First-principles data

formula & symmetry & system & functional & remark & result \\
\hline
YO & Fm-3m & - & r2SCAN meta-GGA & - & cell volume per atom 13.8 Å3/atom \\
monoclinic K2Ge2F4ICl & Pm & - & HSE06 hybrid DFT & doubtful & CBM effective mass 0.94 m_0 \\
TiCu2Ga5 & I4/mmm & -1% biaxial strain in the (001) plane & PET-OMAD-S (machine-learned potential) & - & cell volume per atom 14.1 Å3/atom \\
orthorhombic Ga6AlP3As4 & Imm2 & - & DFT (PBEsol) & - & CBM effective mass 0.08 m_0 \\
hexagonal Pd2Ge & P-62m & - & PET-MAD-S 1.6 (machine-learned potential) & - & second-order elastic constant C44 64.67 GPa; polycrystalline Poisson's ratio ν (Hill average) 0.394; polycrystalline longitudinal sound velocity 4.397 km s⁻¹; shear sound speed (polycrystalline) 1.839 km s⁻¹; Debye temperature derived from elastic moduli 250.8 K \\
tetragonal chromium monoxide (CrO) & P4_2/mmc & -2.4% (001) biaxial strain & DFT (PBEsol) & - & CBM effective mass 0.50 m_0 \\
monoclinic Ca2MnSbO6 & C2/m & shear strain of +3.6% between the [001] and [010] directions & AK13 & not the ground state & largest local spin magnetic moment μ_spin 3.795 Bohr magnetons \\
trigonal BaSrZn2Sn2 & P-3m1 & -0.8% (0001) biaxial strain & r2SCAN meta-GGA & - & unit-cell edge length a 4.618 angstrom; cell parameter along the c axis 9.626 angstrom; mass per unit volume 5.540 g/cm3; mean nearest-neighbour (NN) spacing 2.969 angstrom; minimum first-shell distance around Zn 2.667 angstrom; longest Zn–X distance (X = first-shell neighbor) 2.667 angstrom \\
trigonal Fe9Al2Si & P-3m1 & - & r2SCAN meta-GGA & - & magnetic moment 1.80 Bohr magnetons per atom \\
orthorhombic CaVO3 & - & 4 GPa & PBEsol+DMFT & - & computed bandgap 0.00 eV \\
tetragonal Hf6Ga2Si & P4/mmm & - & r2SCAN meta-GGA & - & formation enthalpy 0.03 eV atom⁻¹ \\
CdHgSe2 & P-4m2 & - & PBEsol+D3(BJ) & - & formation enthalpy -0.28 eV atom⁻¹ \\
hexagonal CsAs4N3O6 & P6/mmm & shear strain of +1.8% between the [1-100] and [11-20] directions & GAM & - & total energy per atom referenced to zero strain 0.691 meV/atom; shear stress σs 0.640 GPa \\
monoclinic Co2Pt2Ni3 & C2/m & - & HSE06 hybrid DFT & doubtful: it relaxed to a cell whose proportions differ from the given one's by over 8%; without LO-TO splitting & top zone-centre optical mode 239 1/cm \\
RhCo2 & Fd-3m & - & DFT (PBEsol) & - & cell volume per atom 11.7 Å3/atom \\
MgC2 & P42/mnm & +1.5% biaxial strain in the (110) plane, other dimensions held & vdW-DF-C09 & - & CBM effective mass 0.43 m_0 \\